First-principles data

## zinc-blende boron nitride, C–H defect pair (C_N–H_i)
HSE06 results
remark: shallow levels aren't counted
q_max (most positive stable charge): 0 e
lowest stable q: -2 e

## 2H-molybdenum disulfide (P63/mmc), Se–Ti defect pair (Se_S–Ti_Mo)
HSE06 results
remark: shallow levels aren't counted
q_max (most positive stable charge): 0 e
lowest stable q: -2 e

## 4H-SiC (P63mc), Al on Si's site next to Si on C's site
HSE06 results
remark: Al_Si–Si_C(+5) may not be converged; shallow levels aren't counted
q_max (most positive stable charge): 5 e

## monoclinic HfO2 (P21/c), Nb on Hf's site next to Zr on Hf's site
HSE06 results
remark: shallow levels aren't counted
q_max (most positive stable charge): 1 e
lowest stable q: -1 e

## baddeleyite (zirconia), Ta–vacancy defect pair (Ta_Zr–V_O)
HSE06 results
remark: shallow levels aren't counted
q_max (most positive stable charge): 3 e
lowest stable q: -3 e

## diamond (carbon), Ge–Si defect pair (Ge_C–Si_C)
HSE06 results
remark: shallow levels aren't counted
q_max (most positive stable charge): 1 e
lowest stable q: 0 e

## β-gallium oxide (C2/m), Ge–H defect pair (Ge_Ga–H_i)
HSE06 results
remark: shallow levels aren't counted
q_max (most positive stable charge): 2 e
lowest stable q: 0 e

## wurtzite gallium nitride (P63mc), Fe–Be defect pair (Fe_Ga–Be_i)
HSE06 results
remark: shallow levels aren't counted
q_max (most positive stable charge): 2 e
lowest stable q: 0 e

## c-silicon, C–Cu defect pair (C_Si–Cu_i)
HSE06 results
remark: shallow levels aren't counted
q_max (most positive stable charge): 1 e

## hexagonal lanthanum oxide (P-3m1), Zr–vacancy defect pair (Zr_La–V_La)
HSE06 results
remark: the host may rearrange around Zr_La–v_La(+1); shallow levels aren't counted
q_max (most positive stable charge): 1 e

## α-alumina, Y substitutional on Al (Y_Al)
HSE06 results
remark: shallow levels aren't counted
q_max (most positive stable charge): 1 e
lowest stable q: 0 e

## hafnium silicate (HfSiO4) (I41/amd), N–Si defect pair (N_O–Si_Hf)
HSE06 results
remark: N_O–Si_Hf(+5) may not be converged; shallow levels aren't counted
q_max (most positive stable charge): 5 e